First-principles data

At the HSE06 ΔSCF on r2SCAN+rVV10 geometries level, a Br atom (in Br2HOTi; bonded to Ti; one of 2 alike) of the adsorbed product of the step O-TiBr3* + H2O → O-TiBr2(OH)* + HBr (earlier: TiBr4 binds at O-H and loses Br as HBr) on hydroxylated (001) surface of anatase TiO$_{2}$ with 4.7 terminal OH groups per nm² (0.78 nm⁻² coverage) (remark: not checked against measurements; the real surface's full reconstruction is left out; the product may have lower forms) shows a Br 3d5/2 binding energy shift relative to Br bonded to Ti in gas-phase TiBr$_{4}$ of -1.73 eV.
According to PBEsol ΔSCF on r2SCAN+rVV10 geometries, a Br atom (bonded to Si, and to Ir of the surface; one of 3 alike) of intact adsorbed SiBr4 on 0.25 ML O(fcc)/Ir(111)-(2×2) (0.98 nm⁻² coverage) (remark: not checked against measurements; at best metastable, as a reacted form is lower) has a BE(Br 3d5/2) + Φ(adsorbate-free surface) − BE(Br 3d5/2, Br bonded to Si in SiBr$_{4}$ gas) of -2.05 eV.
According to PBEsol ΔSCF on r2SCAN+rVV10 geometries, a Br atom (bonded to Br) of intact adsorbed Br2 on clean (0001)-oriented α-Al$_{2}$O$_{3}$ surface (0.73 nm⁻² coverage) (remark: not checked against measurements; less sure, as electrons probably drifted into a level that the hole pulls down; a charge-transfer final state, so the main line may lie higher) has a Br 3d5/2 binding energy shift relative to Br bonded to Br in gas-phase Br$_{2}$ of -2.86 eV.
According to PBEsol ΔSCF on r2SCAN+rVV10 geometries, a Br atom (bonded to Hf; one of 4 alike) of intact adsorbed HfBr4 on β-Si$_{3}$N$_{4}$(0001) carrying 6.0 F nm⁻² and 6.0 NH nm⁻² (0.67 nm⁻² coverage) (remark: not checked against measurements) has a Br 3d5/2 binding energy shift relative to Br bonded to Hf in gas-phase HfBr$_{4}$ of -1.32 eV.